According to PBE0, Cs2Rb2OAt2 (space group I4/mmm) has a volume per atom of 46.0 Å³ per atom. At the DFT (PBEsol) level, CaLaTi4Ir6 (space group I4/mmm) shows a theoretical band gap E_g of 0.00 eV. According to HISS, Ba2OsBiO6 (space group R-3) (at 1.5 GPa) (remark: not the ground state) has a lowest zone-centre optic mode frequency (negative when imaginary) of 33.18 cm-1. According to r2SCAN meta-GGA, InB3N2Sb2 (space group P-4m2) has a heat of formation of 0.54 eV per atom. According to HSE06 hybrid DFT, CsNaLiLaI6 (space group R3) (remark: doubtful: it includes the strain energy of another functional's geometry) has a mixing enthalpy with respect to R3 CsNa2LaI6 and R3 CsLi2LaI6 of -2.115 meV per atom. At the HSE06 hybrid DFT level, Cd3HgTe4 (space group R3m) shows a lowest zone-centre optic mode frequency (negative when imaginary) of 21.80 cm-1. According to DFT (PBEsol), Pt2PdGa (space group Fmmm) has a heat of formation of -0.48 eV per atom. According to r2SCAN meta-GGA, EuGe2-type barium disilicide has a DOS near E_F (about ±0.2 eV) of 0.279 states/eV per atom, an average Fermi velocity of 5.681 10⁵ m/s, an orientationally averaged unscreened plasma frequency of 3.328 eV, a ħω_p,ab of 3.554 eV, a c-axis Drude plasma frequency of 2.820 eV and an orientation-averaged ρλ product of 29.71 10⁻¹⁶ Ω m². According to RS-DDH, Pb2Ge2STe3 (space group R3m) (+2.4% biaxial strain in the (0001) plane) has a theoretical band gap E_g of 1.01 eV. At the r2SCAN+D3(BJ) level, RhAsSe (space group P213) (at 5 GPa) shows a lowest zone-centre optic mode frequency (negative when imaginary) of 133.0 cm-1, a direction-averaged optical dielectric constant of 17.88, a zero-frequency electronic refractive index (directional average) of 4.229 and a refractive index difference n_e − n_o of 0.000. At the r2SCAN meta-GGA level, VNi2Sn (space group Fm-3m) (on the lattice of NbNi2Sn) shows a mean nearest-neighbour distance of 2.663 Å and an avg. NN distance at the V site (8 neighbors) of 2.663 Å. At the DFT (PBEsol) level, Sc3In2Al2N7 (space group R-3m) (+2% biaxial strain in the (0001) plane, other dimensions held) shows a theoretical E_g^dir of 1.237 eV. At the MGGAC level, Li2BaSnO4 (space group I-42m) shows an effective mass of electrons of 0.49 m0. At the DFT (PBEsol) level, MgZn5O6 (space group P-3m1) (+1% uniaxial strain along [0001], other dimensions held) shows a lowest zone-centre optic mode frequency (negative when imaginary) of 63.33 cm-1. According to DFT (PBEsol), KTaAs2 (space group I-42d) (+0.8% biaxial strain in the (001) plane) has a volume per atom of 33.3 Å³ per atom. According to HISS, Ag3VTe4 (space group P-43m) (+2% biaxial strain in the (110) plane) (remark: without LO-TO splitting) has a top zone-centre optical mode of 280 cm-1. According to r2SCAN meta-GGA, Cu2ZnSiS2Se2 (space group Fmm2) (-1% biaxial strain in the (001) plane) has a strain energy of 1.225 meV per atom and a ⟨σ_∥⟩ (tension positive) of -1.025 GPa. According to DFT (PBEsol), alpha-Ga2O3 (space group R-3c) (-3.6% biaxial strain in the (10-10) plane, other dimensions held) has a theoretical band gap E_g of 3.43 eV. In the lab, unstrained Ga2O3 (α, corundum, R-3c) shows a band gap of 5.1 eV. At the HSE06 hybrid DFT level, CsZnP (space group P63/mmc) shows a theoretical E_g^dir of 1.444 eV. At the r2SCAN meta-GGA level, NaAuC2 (space group P4/mmm) shows a volume per atom of 18.0 Å³ per atom. According to r2SCAN+SOC, Ti3MoRu2 (space group Cmmm) has a heat of formation of -0.58 eV per atom. According to HISS, In2Sb2TeSe5 (space group Pm) has an effective mass of electrons of 0.16 m0. At the LAK level, Sn3S2Se4 (space group P-3m1) (remark: doubtful: it includes the strain energy of another functional's geometry) shows a heat of formation of -0.38 eV per atom. At the SevenNet-0 (machine-learned potential) level, SnAu2Sb (space group Pm) shows a bulk modulus B_0 of 74 GPa. At the MACE-MPA-0 (machine-learned potential) level, D022 VPt3 (space group I4/mmm) (+1% biaxial strain in the (100) plane) (remark: without LO-TO splitting) shows a top zone-centre optical mode of 163 cm-1. According to r2SCAN meta-GGA, Gd3RbNa2S6 (space group C2/m) (remark: doubtful) has an effective mass of electrons of 0.55 m0. At the optB86b-vdW level, In2S (space group Cmcm) (-4.5% biaxial strain in the (001) plane, other dimensions held) shows a DOS near E_F (about ±0.2 eV) of 0.232 states/eV per atom. At the PET-MAD-S 1.6 (machine-learned potential) level, V4Pd (space group I4/mmm) shows a heat of formation of -0.11 eV per atom. According to r2SCAN meta-GGA, BaLaTe2 (space group R-3m) (+2% biaxial strain in the (0001) plane, other dimensions held) has a mean nearest-neighbour distance of 3.371 Å, a shortest La–neighbor distance in the first coordination shell of 3.322 Å and a d_max from La to its first coordination shell of 3.322 Å. According to LDA (VWN), Ca4BiTe2Cl (space group I4/mmm) (remark: doubtful) has a reciprocal of the direction-averaged inverse hole effective mass of 0.454 m0. At the r2SCAN+SOC level, FeAl (iron monoaluminide) (space group Imma) (at 4 GPa) (remark: doubtful: the cells may differ in a second way, such as a distortion that only some of them made, so their differences needn't come from the stated change) shows a magnetic moment per atom of 1.06 μB per atom. According to r2SCAN meta-GGA, Cu3Zn (space group P4/mmm) has a unit-cell edge length a of 2.611 Å, a unit-cell parameter c of 7.010 Å, a ρ_calc of 8.899 g/cc and a mean nearest-neighbour distance of 2.532 Å.